{"compound": "SiO₂/4H-SiC(11̄00) stack", "system": "C atom (bonded to 1 C at 1.49 Å and 3 Si at 1.95 to 2.00 Å; bonded to the added C; 1.1 Å into the 4H-SiC from the interface) at interstitial C (charge +2; 0.9 Å into the 4H-SiC from the interface) in a stack", "method": "hybrid DFT (HSE06)", "remark": "one small model of the interface; includes a wider rearrangement of the stack; atoms move off their sites", "intrinsic-atomic-orbital (IAO) charge of C (ground state) [e]": -0.71}